DFT results

N dangling bond (backed by three Ga) near the interface of Si3N4 on GaN(1-100), 1.0 Å into the GaN from interface 2, total charge 0, reaction: N• + H2 → N-H + H; r2SCAN+rVV10 (remark: one path at one site in one model; a doubtful saddle; no saddle lies above both ends; more than one step, with one saddle converged; not checked against measurements); ΔE_TS vs. DB⁰ + H2(g): 0.90 eV